Computed values

1. KSc2Te4 in P2/m, No. 10: DFT-r2SCAN energy of formation -1.3 eV/atom